Sn2PbGeSi8 [Cm] | r²SCAN (remark: doubtful: it includes the strain energy of another functional's geometry) | alloy formation enthalpy from the Cm parent compounds Sn3GeSi8 and Pb3GeSi8: 0.059 meV per atom